| formula | symmetry | system | functional | result |
|---|---|---|---|---|
| Sn3Nb2S7Se3 | Cm | sheet, thickness 1 layer | r2SCAN+D3(BJ) | enthalpy of formation -0.7 eV atom⁻¹ |
| In5P2AsSb2 | F222 | zinc at the indium position (Zn_In) (next to 4 Sb), 1 of 15 replaced | PBEsol | substitutional energy 0.2 eV |